r²SCAN+rVV10 run on a free-standing (110) film of 5 cation layers cut from polar orthorhombic (Pmn21) HfO2, indexed on a 3.4 × 5.1 × 3.8 Å cell, at -1.5% biaxial strain, bare (remark: not checked against measurements) finished: mean bond length in cation plane 1 from each surface, averaged over both sides = 2.107 Å, mean bond length in cation plane 2 from each surface, averaged over both sides = 2.116 Å, mean bond length in cation plane 3 from each surface, averaged over both sides = 2.117 Å
HSE06 run on CuAl2-type RhZr2, DFT-r2SCAN optimised crystal structure (remark: the lattice has imaginary phonons at 295 K in one or more functionals) finished: ρ₀λ product along a (constant mean free path approximation) = 10.6 ×10⁻¹⁶ Ω m², ρ₀λ product along c (constant mean free path approximation) = 13.3 ×10⁻¹⁶ Ω m², ρ×λ figure of merit (constant mean free path, from the isotropic average of the conductivity tensor) = 11.3 ×10⁻¹⁶ Ω m²